First-principles data

Compound  System  Method  Smallest-magnitude principal component of the carbon-13 HFC tensor [MHz]  ¹³C hyperfine principal value A2 (intermediate in magnitude) [MHz]  ¹³C hyperfine tensor eigenvalue with the largest absolute value [MHz]  Core-polarization contribution to the ¹³C isotropic hyperfine coupling constant [MHz]
diamond (carbon)  Be–Ge complex (BeC–GeC), charge -1, spin 1/2, about C3v symmetry, nucleus: C with 4 C at 1.54 to 1.56 Å, 4.22 Å from the atom with the most spin, mean of 3 alike  HSE06 hybrid DFT  6.83  7.12  8.80  -0.17